Calculated properties

Q: What does PBE0-D3(BJ) give for the gas-phase reaction TaCl5 + SiH4 → TaHCl4 + SiH3Cl (remark: not checked against measurements)?
A: The ΔH‡ (298 K), one step, relative to separated reactants is 66.2 kJ mol⁻¹ and the ΔS_act at 298 K, 1 bar (one step, reactants at infinite separation) is -135 J/(mol K).

Task: estimate the PBE0-D3(BJ)//ωB97X-D3(BJ) result for the gas-phase dissociative ionization e⁻ + IrCp(CO)(SMe2) → IrCp(CO)⁺ + Me2S + 2 e⁻ (remark: not checked against measurements).
Answer: thermochemical reaction threshold ΔE(0 K) 9.14 eV

Task: estimate the RPBE//r2SCAN+rVV10 result for the reaction C2H5* + H* → C2H6(g) (recombinative desorption) at an adatom and the nearest rest atom (N-C2H5 and Ga-H) on otherwise H-covered GaN(0001)-2×2 with N adatoms (1.05 nm² cell) (remark: r2SCAN+rVV10 missed its lab check on barriers; the reference surface relaxed to a lower form).
Answer: barrier height 3.59 eV and Eb,rev referenced to the adsorbed products 1.92 eV

Q: What does DFT (r2SCAN) give for Si at the coincidence interface of Rh(111) with bcc Ta(110) (substituting on the most open Rh site, one solute atom per 0.75 nm², matched at 6:5 surface cells, rotated by 19.5°, Ta strained by -0.4% and -2.4%) (remark: not checked against measurements; an idealized interface, with no sites tried inside the Ta)?
A: The segregation energy ΔE_seg from a bulk Rh substitutional site (negative if bound) is 0.30 eV.

Q: What does DFT (r2SCAN) give for an O atom (bonded to 2 Ga and 1 Zn; 3.83 Å from the defect) at an O vacancy holding one H (charge -1; as H on metal; the missing O was bonded to 2 Ga and 1 Zn; nearest metals Ga at 1.6 Å, Zn at 1.6 Å, Ga at 1.9 Å, Zn at 3.6 Å and Ga at 3.8 Å) in InGaZnO4 with an amorphous structure (remark: not checked against measurements; a learned potential made the glass; metals trap two of the electrons, and in HSE06 such forms are almost never as stable as charge +1; includes a lasting rearrangement of the glass; without the cell's charged background, about 0.2 eV higher per unit of positive charge; with the core hole its sign may differ)?
A: The O 1s XPS binding energy shift (initial-state approximation) referenced to the mean of all O sites in the defect-free film is 0.56 eV and the initial-state contribution to the O 1s binding energy shift, referenced to the same atom with no defect present is -0.13 eV.

Q: What does transition-state theory on r2SCAN+rVV10 give for RuO4 adsorbed on β-Si3N4(0001) with 6.0 Si-H and 6.0 NH per nm² (1.50 nm² cell, gas at 10 Pa) (remark: not checked against measurements; an electron probably moves on adsorption)?
A: The base-10 logarithm of the equilibrium fractional coverage of the intact adsorbate at 250 °C, without reactions is -6.5.

Task: estimate the r2SCAN with spin–orbit coupling result for Ca3Pd (Pnma) (r2SCAN-relaxed structure, c < a < b).
Answer: a-axis ρ₀λ figure of merit in the constant-mean-free-path approximation 27.0 ×10⁻¹⁶ Ω m², product of bulk resistivity and electron mean free path for current along b, with constant mean free path 35.1 ×10⁻¹⁶ Ω m², (ρ₀λ)_c, constant mean free path 24.4 ×10⁻¹⁶ Ω m² and ratio λ/⟨σ⟩ of mean free path to direction-averaged conductivity (constant λ) 28.2 ×10⁻¹⁶ Ω m²

Task: estimate the HSE06 + Boltzmann transport with a constant mean free path result for Cu3Al (Pmmn) (r2SCAN structure, axes a < c < b) (remark: the same calculation in r2SCAN missed its lab check).
Answer: apparent carrier conc. n_Hall at 295 K (from magnitude of avg. RH) 14.0 ×10²² cm⁻³ and μH(295 K) per nm of mean free path 0.584 cm²/Vs

Q: What does HSE06 on r2SCAN+rVV10 geometries give for wurtzite ZnO with Mg on 66.7% of the cation sites (stress-free, one quasi-random Mg32Zn16O48 cell, lowest unconstrained path found for polarization reversal in 48 formula units) (remark: not checked against measurements; the path passes a structure below both polar states; its saddle is one of uniform reversal)?
A: The energy barrier for polarization reversal is 27.6 meV per formula unit.

Q: What does DFT (r2SCAN) give for interstitial H in amorphous In-Ga-Zn oxide (In:Ga:Zn = 2:1:1) (charge +1, as a hydroxyl whose O is bonded to In at 2.20 Å, In at 2.27 Å, In at 2.42 Å, with the next O 2.39 Å from H) (remark: a learned potential made the glass; this method's wavenumbers just missed their lab check)?
A: The harmonic O-H stretching frequency is 3682 cm⁻¹, the length of the O–H bond is 0.970 Å and the Bader charge on H is 0.57 e.

Q: What does r2SCAN+rVV10 give for the reaction H* + H* → H2(g) (recombinative desorption) at neighbouring atoms of two dimers in one row (Ge-H and Sn-H) on otherwise clean germanium (001)-(2×1) surface (2.56 nm² slab cell) (remark: this method missed its lab check on barriers)?
A: The barrier height is 1.23 eV and the Eb,rev referenced to the adsorbed products is 0.58 eV.

Task: estimate the HSE06-D3(BJ)//r2SCAN+rVV10 result for the reaction Hf(CH3COO)* + CH3COOH(g) → Hf(CH3COO)2* + H* (on O) at a top Hf atom (originally bonded to 5 O) on clean amorphous HfO2 surface (lateral cell area of 1.19 nm²) (remark: not checked against measurements; a state may be metastable; one patch of a glass that a learned potential made).
Answer: reaction energy for uptake of the ligand -1.87 eV

Task: estimate the r2SCAN-D4//ωB97X-D3(BJ) result for the BH2⁺ + SiH3 + 2e⁻ channel in electron ionization of gas-phase BH2(SiH3) (remark: not checked against measurements).
Answer: thermochemical reaction threshold ΔE(0 K) 11.95 eV

Task: estimate the DFT (r2SCAN) result for a Cu interstitial defect (Cu_i) in tetragonal rutile tin(IV) oxide.
Answer: net atomic charge of Cu from Bader analysis, defect charge state +2 1.12 e and net atomic charge of Cu from Bader analysis, defect charge state +1 0.71 e

Task: estimate the DLPNO-CCSD(T)/CBS//B3LYP-D4 plus ωB97M-V/SMD solvation with no outer waters result for the aqueous equilibrium [WO3(OH)]⁻ + HF + H2O ⇌ [WO2F(OH)2(H2O)]⁻ (remark: not checked against measurements, and ωB97M-V/SMD's mean absolute error on binding constants is 8.1 log units).
Answer: logarithm of the equilibrium constant (log_10 K) at 25 °C 3.0

Q: What does transition-state theory on rev-vdW-DF2//r2SCAN+rVV10 give for (cyclopentadienyl)trimethoxohafnium adsorbed on a full inhibitor layer of acetic acid (bound by AcOH → C2H3O2* + ½ H2; 7.6 per nm²) on bare Ru(0001) (1.57 nm² cell, gas at 10 Pa) (remark: not checked against measurements; with estimated vibrations)?
A: The base-10 logarithm of the equilibrium fractional coverage of the intact adsorbate at 250 °C, without reactions is -11.0.